DFT results

Ni$_2$Te (P6$_3$/mmc) by r2SCAN meta-GGA -> current spin polarization (I$_{maj}$ − I$_{min}$)/(I$_{maj}$ + I$_{min}$) 0.00 %, smallest principal plasma frequency 5.61 eV, largest principal plasma frequency 5.76 eV, ρ × λ 7.9 10⁻¹⁶ Ω m², resistivity–mean free path product along the most favorable axis 7.4 10⁻¹⁶ Ω m², resistivity times electron mean free path along the axis where the product is largest 8.2 10⁻¹⁶ Ω m²